{"compound": "Mo2SeTe3", "space_group": "P-6m2", "system": "+0.5% biaxial strain in the (0001) plane", "method": "rev-vdW-DF2", "average volume per atom [Å³/atom]": 24.2}
{"compound": "tetragonal lead zirconate titanate 50/50", "space_group": "P4/mmm", "method": "DFT-HSE06", "theoretical bandgap [eV]": 2.83}